Calculations on Mg7Ca (P-6m2, No. 187) with MEAM (force field) yield an energy of mixing from Mg and Ca in the P63/mmc structure of -22.98 meV/atom.